Calculated properties

| crystal | case | method | remark | result |
|---|---|---|---|---|
| freestanding (101)-oriented tetragonal ZrO2 (P42/nmc) thin film with a thickness of 5 cation layers | indexing cell 3.6 Å × 3.6 Å × 5.2 Å, HCl uptake of 3 per 45 Å² per side | r2SCAN+rVV10 | not checked against measurements; sensitive to the arrangement of H | vacuum-level difference ΔE_vac between the two sides (absolute value) 0.00 eV; ionization potential change ΔI compared with the bare slab (bulk valence band top to vacuum level, both faces averaged) 0.88 eV |
| freestanding (001)-oriented tetragonal Hf0.5Zr0.5O2 (P42/nmc) thin film with a thickness of 6 cation layers | Miller indices referred to a 3.6 × 3.6 × 5.2 Å cell, alternating Hf and Zr planes, 1 H2O adsorbed per 26 Å² cell on each surface | r2SCAN+rVV10 | not checked against measurements; the film left that phase as it relaxed, and what it became depends on the search; sensitive to the arrangement of H | vacuum-level difference ΔE_vac between the two sides (absolute value) 0.20 eV |
| freestanding HfO2 membrane with (-101) faces and 8 cation layers, derived from the monoclinic P21/c polymorph | adsorbate density 5 H2O/35 Å² on each face | LDA on r2SCAN+rVV10 geometries | not checked against measurements; some molecules are loosely bound and turn easily; sensitive to the arrangement of H | vacuum-level difference ΔE_vac between the two sides (absolute value) 0.16 eV |